When a free-standing (111) nanofilm (thickness 1.12 nm) of RuAl (ruthenium monoaluminide) (Pm-3m) (13 atomic layers, Al-terminated on both sides, ordered F adlayer of 6.5 atoms/nm² on the top surface) is calculated with r2SCAN, the height of F above the film's highest atom is 1.22 Å and the shortest distance from adsorbed F to Al is 1.71 Å.